DFT results

PBE predicts that Sr2HfTiO6 (space group P4/m) (+1.5% biaxial strain in the (001) plane) has a conduction-band effective mass of 0.72 mₑ. mBJ gives TiC3O8 (space group C2) (remark: doubtful) a conduction-band effective mass of 3.76 mₑ. r²SCAN gives Cu2GaAlO4 (space group P2/m) a conduction-band effective mass of 0.56 mₑ. PBEsol predicts that BaCd2P2 (space group P-3m1) ((11-20) plane strained biaxially by -0.5%) (remark: doubtful) has a conduction-band effective mass of 0.14 mₑ.